The reaction Sn-O-H* + SiMe3(NMe2) → Sn-O-SiMe3* + HNMe2 (next cycle's ligand exchange; following O-H* + SnCl4 → O-SnCl3* + HCl and then O-SnCl3* + H2O → O-SnCl2(OH)* + HCl and then O-SnCl2(OH)* + H2O → O-SnCl(OH)2* + HCl and then O-SnCl(OH)2* + H2O → O-Sn(OH)3* + HCl; the grafted Sn is bonded to one O and one OH of the surface) on (101) surface of α-cristobalite SiO₂ with 4.9 Q³ silanols per nm² (calculated in a cell of 1.63 square nanometers) was studied in r²SCAN+rVV10 (remark: includes a rearrangement of the surface; other bonds change too; the reference surface relaxed to a lower form; the starting fragment isn't quite the equation's), where its zero-point correction to the adsorption energy before reaction equals -0.07 eV.
Within r²SCAN+rVV10, the ligand transfer F* + Hacac → acac* + HF, which hands acac to a top Ga atom (originally bonded to 6 F) on GaF₃(01-12) (6-fold coordinated site) (simulation cell with a 2.01 nm² cross-section parallel to the surface) is found to have a zero-point correction to the adsorption energy before reaction of 0.04 eV and a zero-point correction to the reaction energy (from the separated reactants to the separated products) of -0.09 eV.